Within r2SCAN+D4, ordered GaTe₀.₃₇₅Se₀.₃₇₅S₀.₂₅ (P3m1, No. 156) is found to have a hole mass (harmonic mean over directions) of 0.288 m_e. ordered Al₀.₆₂₅In₀.₁₂₅Ga₀.₂₅Sb₀.₂₅As₀.₇₅ (Pm, No. 6) (+2% [010] uniaxial strain) was studied in r2SCAN+rVV10, where its hole mass (harmonic mean over directions) equals 0.313 m_e. Within AM05, melilite-type Ba₂CdGe₂O₇ is found to have a hole mass (harmonic mean over directions) of 3.175 m_e. Within PBEsol, lithium hexachloroniobate (R3̄, No. 148) (-1.6% [0001] uniaxial strain) is found to have a hole mass (harmonic mean over directions) of 0.992 m_e, an energy relative to the unstrained cell of 0.948 meV/atom and a uniaxial stress, positive in tension of -0.579 GPa. sodium lanthanum titanate (Pmm2, No. 25) (pressure: 5 GPa) was studied in PBE (remark: doubtful), where its hole mass (harmonic mean over directions) equals 1.169 m_e. Within PBE, ordered Mg₀.₂Zn₀.₈O (I4̄m2, No. 119) ((100) in-plane biaxial strain of -1.5%) is found to have a hole mass (harmonic mean over directions) of 0.628 m_e, an energy relative to the unstrained cell of 3.814 meV/atom and a mean in-plane stress, positive in tension of -3.097 GPa. baddeleyite-type hafnium dioxide ((001) in-plane biaxial strain of +1.2%) was studied in PBEsol (remark: doubtful), where its hole mass (harmonic mean over directions) equals 2.507 m_e and its energy relative to the unstrained cell equals 4.184 meV/atom. Within rev-vdW-DF2, ordered GeS₀.₅Se₀.₅ (P2₁/m, No. 11) (-1.6% [100] uniaxial strain) is found to have a hole mass (harmonic mean over directions) of 0.553 m_e, an energy relative to the unstrained cell of 0.469 meV/atom and a uniaxial stress, positive in tension of -0.360 GPa. TiSi3O8 (C2/m) (+2.25% biaxial strain in the (010) plane) was studied in PBE, where its hole mass (harmonic mean over directions) equals 1.736 m_e, its energy relative to the unstrained cell equals 10.13 meV/atom and its mean in-plane stress, positive in tension equals 7.951 GPa. MgCd₂Zn₃Se₆ (P31m, No. 157) (+2.4% [11̄00] uniaxial strain) was studied in PBE+U, where its hole mass (harmonic mean over directions) equals 0.355 m_e. MgZn5Se3Te3 (P3m1) was studied in PBEsol, where its hole mass (harmonic mean over directions) equals 0.279 m_e, its shear modulus (Hill average) equals 20.87 GPa, its Young's modulus (Hill average) equals 55.26 GPa, its elastic constant C11 equals 82.39 GPa and its elastic constant C12 equals 38.38 GPa. ScAl₂BN₄ (P3m1, No. 156) (at the lattice parameters of GaAl₂BN₄) was studied in revTPSS, where its hole mass (harmonic mean over directions) equals 0.862 m_e. GeSi3O8 (C2/m) (+0.5% biaxial strain in the (100) plane) was studied in PBE, where its hole mass (harmonic mean over directions) equals 1.305 m_e, its energy relative to the unstrained cell equals 0.583 meV/atom and its mean in-plane stress, positive in tension equals 2.573 GPa. Within LDA, SnGe3Se4 (Pm) (+3% biaxial strain in the (001) plane, other dimensions held) is found to have a hole mass (harmonic mean over directions) of 0.595 m_e, an energy relative to the unstrained cell of 14.06 meV/atom and a mean in-plane stress, positive in tension of 3.030 GPa. Within r2SCAN, strontium aluminum tantalate (P4/mmm, No. 123) (+1.5% (001) biaxial strain, out-of-plane dimension fixed) (remark: doubtful) is found to have a hole mass (harmonic mean over directions) of 1.294 m_e. Al₃AsSb₂ (P3m1, No. 156) was studied in BLYP+D3, where its hole mass (harmonic mean over directions) equals 0.223 m_e. ordered Hf₀.₂₅Ti₀.₇₅O₂ (P2, No. 3) was studied in GLLB-SC, where its hole mass (harmonic mean over directions) equals 1.690 m_e. Within PBE, In₂GaAl₃As₆ (Cm, No. 8) ((010) in-plane biaxial strain of -1%) is found to have a hole mass (harmonic mean over directions) of 0.119 m_e, an energy relative to the unstrained cell of 2.056 meV/atom and a mean in-plane stress, positive in tension of -1.279 GPa. Ga₃B₂N₅ (I4̄m2, No. 119) was studied in TPSS, where its hole mass (harmonic mean over directions) equals 0.496 m_e. ordered Ge₀.₅Si₂.₅N₄ (I4̄, No. 82) ((100) in-plane biaxial strain of +4.5%) was studied in GFN1-xTB (tight binding) (remark: doubtful), where its hole mass (harmonic mean over directions) equals 2.344 m_e. Pb₃Ti₂SnO₉ (Pm, No. 6) ((001) in-plane biaxial strain of -1%) was studied in PBEsol (remark: doubtful), where its hole mass (harmonic mean over directions) equals 0.549 m_e. Within PBE, Al5NP4 (Imm2) (-1.6% uniaxial strain along [010]) is found to have a hole mass (harmonic mean over directions) of 0.437 m_e, an energy relative to the unstrained cell of 2.217 meV/atom and a uniaxial stress, positive in tension of -2.410 GPa. Within PBEsol, a 2D sheet of NbReS₄ (biaxial strain ε_∥ = +2.4%) is found to have a hole mass (harmonic mean over directions) of 1.289 m_e. GeSi₆C₇ (R3m, No. 160) was studied in PBE, where its hole mass (harmonic mean over directions) equals 0.651 m_e. ordered ZnS₀.₅Se₀.₅ (P4̄m2, No. 115) was studied in PBEsol, where its hole mass (harmonic mean over directions) equals 0.293 m_e, its shear modulus (Hill average) equals 31.04 GPa, its Young's modulus (Hill average) equals 81.31 GPa, its elastic constant C11 equals 120.5 GPa and its elastic constant C12 equals 33.74 GPa. ZrSiC₂ (P6₃mc, No. 186) was studied in r2SCAN, where its hole mass (harmonic mean over directions) equals 0.719 m_e. Within r2SCAN, ZrSi₃O₈ (Fmm2, No. 42) ((100) in-plane biaxial strain of -1.5%) (remark: doubtful) is found to have a hole mass (harmonic mean over directions) of 2.119 m_e. Within r2SCAN, ordered Ge₀.₃Si₀.₇ (Imm2, No. 44) (+3% (001) biaxial strain, out-of-plane dimension fixed) is found to have a hole mass (harmonic mean over directions) of 0.162 m_e, an energy relative to the unstrained cell of 23.29 meV/atom and a mean in-plane stress, positive in tension of 5.584 GPa. PbGeTi₂O₆ (I4mm, No. 107) ((001) in-plane biaxial strain of -2%) was studied in PBE+rVV10L, where its hole mass (harmonic mean over directions) equals 0.866 m_e. HfSn₂SiO₈ (Pmmm, No. 47) ((001) in-plane biaxial strain of -1%) was studied in PBE, where its hole mass (harmonic mean over directions) equals 2.209 m_e. Within GLLB-SC, YAl4BN6 (P3m1) is found to have a hole mass (harmonic mean over directions) of 0.977 m_e. Within AM05, ordered InP₀.₇₅As₀.₂₅ (Cm, No. 8) is found to have a hole mass (harmonic mean over directions) of 0.071 m_e.